Q: What does r2SCAN molecular dynamics give for the recoil ejection of GaCl from the surface of pristine GaAs(110) after an uptake of 3.0 Cl atoms nm⁻² (one trajectory at a recoil energy of 5.882 eV, collective outward-normal kick to GaCl including bridging ligands, 3 Ga-As and 1 Cl-Ga surface bonds, Ga 1.91 Å below the highest atom, 1.35 nm² cell, 0 K)?
A: The kinetic energy of the GaCl along the normal (at 16.54 fs) is 4.85 eV, the kinetic energy of the GaCl along the normal (at 35.43 fs) is 3.24 eV, the kinetic energy of the GaCl along the normal (at 59.98 fs) is 1.99 eV, the kinetic energy of the GaCl along the normal (at 88.41 fs) is 1.23 eV, the kinetic energy of the GaCl along the normal (at 125.55 fs) is 0.73 eV and the kinetic energy of the GaCl along the normal (at 172.67 fs) is 0.45 eV.